Computed values

| Compound | System | Theory | Remark | Shortest pseudocubic lattice parameter [Å] | Middle pseudocubic lattice parameter [Å] | Longest cell edge in the pseudocubic setting [Å] |
|---|---|---|---|---|---|---|
| Pb-substituted Pbca ZrO2 (antipolar orthorhombic), Pb/(all cations) = 6.25%, compensating O vacancy site fraction = 3.12% | stress-free, Zr30Pb2O62 SQS supercell, one configuration | LDA | not checked against measurements | 4.970 | 5.071 | 5.235 |
| t-Hf0.5Zr0.5O2 (space group P42/nmc) with uncompensated vacancies on 1.56% of the O sublattice | stress-free, Hf16Zr16O63 SQS supercell, one configuration | HSE06 | not checked against measurements | 5.064 | 5.064 | 5.189 |
| erbium-doped tetragonal ZrO2 (space group P42/nmc) with Er on 18.8% of its cation sites and compensating vacancies on 4.69% of its O sites | stress-free, Zr26Er6O61 SQS supercell, one configuration | r2SCAN | not checked against measurements; the tetragonal cell has distorted in this method; nearer to cubic than to tetragonal | 5.153 | 5.154 | 5.159 |
| tetragonal (P42/nmc) Hf0.5Zr0.5O2 with Ga on 6.25% of the cation sites and compensating vacancies on 1.56% of the O sites | clamped to the polar phase's (111) plane at +3% biaxial strain, in its own lowest orientation, one quasi-random Hf15Zr15Ga2O63 cell | r²SCAN+rVV10 | not checked against measurements; the tetragonal cell is distorted, and is tetragonal only on average | 5.095 | 5.108 | 5.247 |